First-principles data

Q: What does DFT (r2SCAN) give for ordered Cr2Ga0.5Al0.5 in No. 123?
A: The convex hull distance ΔE_hull is 17 meV/atom.